DFT results

Task: estimate the r2SCAN+rVV10 result for one Ne atom in organosilicate glass (SiCOH) with 25% of its bridges as Si-CH2-Si (Si32C16O48H32 model) (in the limiting constriction of one cell, whose centre lies 1.85 Å from the nearest atom of the undistorted network, shortest contact 2.07 Å for Ne···H) (remark: not checked against measurements; the glass is a bond-switching model).
Answer: activation energy for permeation, from the gas phase to the top of the easiest path through the glass 0.04 eV, diffusion energy barrier ΔE_diff (top of the easiest pathway through the glass, with the lowest-energy site as zero) 0.17 eV and change in the permeation barrier due to zero-point motion 0.02 eV

Q: What does r2SCAN+rVV10 give for silicon-doped HfO2, antipolar orthorhombic phase (Pbca), dopant concentration 6.25% of cation sites (epitaxial constraint: polar phase (001), biaxial strain +2%, orientation of lowest energy for this phase, 1 SQS, Hf30Si2O64)?
A: The CN_eff(Si) is 3.9, the d_mean(Si), bond length is 1.680 angstrom, the CN_eff(Hf) is 6.7, the d_mean(Hf), bond length is 2.143 angstrom, the CN_eff(O) is 3.1 and the d_mean(O), bond length is 2.083 angstrom.